Compound & Symmetry & Method & Longitudinal speed of sound in a polycrystal [km/s] & Transverse speed of sound in a polycrystal [km/s] & Elastic Debye temperature [K] & observed \\
\hline
Y$_2$TaNbO$_8$ & C2, monoclinic & PBE & 5.952 & 3.148 & 450.8 & - \\
Hf$_2$SnGeO$_8$ & Immm, orthorhombic & PBE & 6.457 & 3.539 & 513.7 & - \\
Cu & Fm-3m & MEAM (force field) & 4.856 & 2.400 & 352.3 & longitudinal speed of sound = 4760 m/s (298 K, annealed), transverse speed of sound = 2.3 km/s (rolled), Debye temperature = 343 K (calorimetric, low temperature) \\
Rb$_2$BiAsO$_6$ & Fm$\bar{3}$m, cubic & LDA & 5.150 & 3.416 & 466.6 & - \\
YNiSb & F-43m & PBE & 4.875 & 2.834 & 336.8 & - \\
In2GaAl3SbAs5 & Cm & PET-OMat-S (machine-learned potential) & 4.623 & 2.634 & 292.3 & - \\
CaCd$_2$C$_3$N$_6$ & C2/m, monoclinic & PBEsol & 5.466 & 2.357 & 333.4 & - \\
Sc$_2$AlGaN$_4$ & Cm, monoclinic & PBE & 8.654 & 5.042 & 762.2 & - \\